optB88-vdW//rev-vdW-DF2 predicts that HI(ads) + O(ads) → OH(ads) + I(ads) on Co/Si-terminated CoSi₂(110) (remark: the same calculation in rev-vdW-DF2 missed its lab check; a lower minimum lies just before the saddle; the top lies below the separated reactants or products) has an activation barrier from the separately adsorbed reactants of -0.08 eV.

RPBE//rev-vdW-DF2 predicts that the reaction Si3H8* + Cl* → SiH3SiH2SiH2* + HCl* on Si-terminated NiSi2(111) precovered with 8.7 Cl per nm² (1.15 nm² cell) (remark: the surface itself rearranges; the layer rearranges into a higher form than its reference, and a lower one may exist; the barrier may be too high, as the path starts above the reactants' lowest state; only an estimate, as no saddle converged) has an activation barrier from the separately adsorbed reactants of 3.28 eV and a reverse activation barrier from the separately adsorbed products of 2.39 eV.

r2SCAN+rVV10//rev-vdW-DF2 predicts that TiF₄* + SiCl₃* → TiF₃* + SiCl₃F* on Ti₅Si₃(0001) (Si/Ti termination) (remark: the same calculation in rev-vdW-DF2 missed its lab check; run without spin, with rev-vdW-DF2's change with spin added; the program warned about an electronic state; the barrier may be too low, as DFT didn't follow the whole path; a much lower path may exist) has an activation barrier from the separately adsorbed reactants of 1.62 eV.

RPBE//rev-vdW-DF2 predicts that *RuCl₄ + *H → *RuCl₃ + *HCl on the mixed Al/Ru-terminated RuAl(110) surface (remark: only an estimate, as no saddle converged) has an activation barrier from the separately adsorbed reactants of 2.25 eV.

rev-vdW-DF2 predicts that the reaction TiCp2* + H* → Ti(Cp)* + CpH* on Si/Ti-terminated C54-TiSi2(131) (axes a < b < c) (remark: this method missed its lab check; an adsorbate's ring lies on the surface, and has nearly left its metal; only an estimate, as no saddle converged) has an activation barrier from the separately adsorbed reactants of 2.00 eV.

optB88-vdW//rev-vdW-DF2 gives the surface reaction Al(CH₃)(ads) + H(ads) → Al(ads) + CH₄(ads) on Rh(100) (remark: the same calculation in rev-vdW-DF2 missed its lab check) an activation barrier from the separately adsorbed reactants of 1.46 eV.

optB88-vdW//rev-vdW-DF2 gives the reaction of adsorbed Si₂H₆ with adsorbed chlorine to form adsorbed SiH₃SiH₂ and adsorbed HCl on Ni/Si-terminated NiSi(111) carrying 6.9 preadsorbed Cl atoms per nm² (1.16 nm² cell) (remark: the same calculation in rev-vdW-DF2 missed its lab check on clean surfaces' barriers; the layer rearranges into a higher form than its reference, and a lower one may exist; the surface itself rearranges) an activation barrier from the separately adsorbed reactants of 1.43 eV.

r2SCAN+rVV10//rev-vdW-DF2 predicts that MoO₂Br₂* + SiI₃* → MoO₂Br* + SiBrI₃* on Mo/Si-terminated t-MoSi₂(110) (remark: the same calculation in rev-vdW-DF2 missed its lab check; a much lower path may exist) has an activation barrier from the separately adsorbed reactants of 1.47 eV.

r2SCAN+rVV10//rev-vdW-DF2 gives the reaction Cu(P(CH3)3)(Cp)* + H* → Cu(P(CH3)3)* + CpH* on Al-terminated θ-CuAl2(001) precovered with 16.4 H per nm² (1.83 nm² cell) (remark: the same calculation in rev-vdW-DF2 missed its lab check on clean surfaces' barriers; the surface itself rearranges; the layer rearranges into a higher form than its reference, and a lower one may exist; the barrier may be too high, as the path starts above the reactants' lowest state; may include a further rebuilding of the surface; DFT didn't follow the whole path) an activation barrier from the separately adsorbed reactants of 1.09 eV.

r2SCAN+rVV10//rev-vdW-DF2 gives H₂O* + Br* → HBr* + OH* on Si-terminated Mo₅Si₃(110) (remark: the same calculation in rev-vdW-DF2 missed its lab check; the path's real top is probably higher; only an estimate, as no saddle converged) an activation barrier from the separately adsorbed reactants of 1.06 eV.

rev-vdW-DF2 gives zinc-assisted abstraction MoO₂Br₂* + Zn* → MoO₂Br* + ZnBr* on Mo(110) precovered with 14.3 Zn per nm² (1.12 nm² cell) (remark: this method missed its lab check on clean surfaces' barriers; the top lies below the separated reactants or products) an activation barrier from the separately adsorbed reactants of -0.06 eV.

optB88-vdW//rev-vdW-DF2 predicts that the reaction hfac* + H2O* → Hhfac* + OH* on Ir(100) (Hhfac: hexafluoroacetylacetone (enol), hfac: hexafluoroacetylacetonate) (remark: the same calculation in rev-vdW-DF2 missed its lab check; a lower minimum lies just before the saddle) has an activation barrier from the separately adsorbed reactants of 0.14 eV.

optB88-vdW//rev-vdW-DF2 gives ZrI₄* + AlH₂* → AlH₂I* + ZrI₃* over Al-terminated ZrAl₃(110) in the D0_23 structure (remark: the same calculation in rev-vdW-DF2 missed its lab check) an activation barrier from the separately adsorbed reactants of 0.86 eV.

r2SCAN+rVV10//rev-vdW-DF2 predicts that the H₂* + Cl* → HCl* + H* step on the Al-terminated (100) facet of NiAl (remark: the same calculation in rev-vdW-DF2 missed its lab check; only an estimate, as no saddle converged; a reactant or product has no intact minimum) has an activation barrier from the separately adsorbed reactants of 1.59 eV.

rev-vdW-DF2 gives the reaction Si3H8* + Cl* → SiH3SiH2SiH2* + HCl* on Si-terminated tetragonal WSi2(112) precovered with 8.0 Cl per nm² (1.24 nm² cell) (remark: this method missed its lab check on clean surfaces' barriers; the surface itself rearranges; the layer rearranges into a lower form than its reference; the layer has a lower arrangement that the search missed; the barrier may be too high, as the path starts above the reactants' lowest state; the layer rearranges into a higher form than its reference, and a lower one may exist; may include a further rebuilding of the surface) an activation barrier from the separately adsorbed reactants of 1.96 eV and a reverse activation barrier from the separately adsorbed products of 1.04 eV.

rev-vdW-DF2 predicts that the surface reaction CH₃C(O)O(ads) + O(ads) → CH₂C(O)O(ads) + OH(ads) on Pt(111) (remark: this method missed its lab check) has an activation barrier from the separately adsorbed reactants of 1.82 eV.

r2SCAN+rVV10//rev-vdW-DF2 predicts that the reaction TiCp2(NH)* + H* → TiCp(NH)* + CpH* on N/Ti-terminated TiN(100) (remark: the same calculation in rev-vdW-DF2 missed its lab check; only an estimate, as no saddle converged) has an activation barrier from the separately adsorbed reactants of 0.84 eV.

RPBE//rev-vdW-DF2 predicts that the reaction Cu(acac)* + H* → Cu* + Hacac* on Al/Cu-terminated η2-CuAl(001) (axes b < c < a) (Hacac: acetylacetone (enol), acac: acetylacetonate) (remark: the saddle is only one stage's, and another may be higher; DFT didn't follow the whole path) has an activation barrier from the separately adsorbed reactants of 1.70 eV.

optB88-vdW//rev-vdW-DF2 predicts that the conversion of Si₂H₆* and I* to SiH₃SiH₂* and HI* on the Si-terminated (210) facet of HfSi (unit cell with b < c < a) (remark: the same calculation in rev-vdW-DF2 missed its lab check; an adsorbate has partly split; the barrier may be too low, as DFT didn't follow the whole path; the barrier may be far too high, as the path may not begin at the reactant's lowest pose) has an activation barrier from the separately adsorbed reactants of 1.77 eV.

r2SCAN+rVV10//rev-vdW-DF2 predicts that the reaction Ru(PhEt)(chd)* + O* → Ru(PhEt)* + cyclo[CH(O)CH2CH2CHCHCH]* on Ru(10-11) (PhEt: ethylbenzene, chd: 1,3-cyclohexadiene) (remark: the same calculation in rev-vdW-DF2 missed its lab check; an adsorbed state has a lower form, perhaps behind a barrier; a lower path, on which other bonds change too, may exist; the path's real top is probably higher; only an estimate, as no saddle converged) has an activation barrier from the separately adsorbed reactants of 4.52 eV.

rev-vdW-DF2 gives the reaction RhCl(CO)2* + H* → Rh(CO)2* + HCl* on Si-terminated MnP-type RhSi(011) (axes b < a < c) precovered with 12.6 H per nm² (1.58 nm² cell) (remark: this method missed its lab check on clean surfaces' barriers; the layer rearranges into a higher form than its reference, and a lower one may exist; it may split as it lands) an activation barrier from the separately adsorbed reactants of 1.32 eV.